* Ni(111) on a corundum-structured Ga2O3(11−20) substrate: r2SCAN+rVV10 with HSE06 band edges electron barrier 1.01 eV; vs measured: Ni on Ga2O3: Schottky barrier for electrons = 1.13 eV (film, XPS)
* bilayer with GaTe on top of ZrS3: HSE06 with r2SCAN's spin-orbit shift calculated lower sheet's gap 2.013 eV, calculated upper sheet's gap 2.105 eV
* bilayer GaSnTe: r2SCAN+rVV10 normal stiffness 34.6 GPa/nm, shear stiffness 10.6 GPa/nm, gap between the layers' outermost nuclei 3.429 Å
* film of V3Ca on HfO2: DFT (r2SCAN) (remark: a learned potential made the glass) work function of the parted electrode 2.982 eV, unrelaxed work of separation 2.959 J/m²
* cubic SrO(100) covered by cubic VH2(111): r2SCAN+rVV10 with HSE06 band edges (remark: this method failed a lab check: a barrier's change between two metals on one substrate) electron barrier 1.62 eV, hole barrier 3.15 eV
* AuZn/Si(001) stack: DFT (r2SCAN) interface energy 0.68 J/m²
* perovskite CaSnO3(001)/cubic BaSnO3(110) stack: r2SCAN+rVV10 (remark: this method missed its lab check) valence offset (film less substrate) -0.05 eV, conduction offset (film less substrate) 1.58 eV
* Mg2La/InP(110) stack: DFT (r2SCAN) interface energy -1.51 J/m²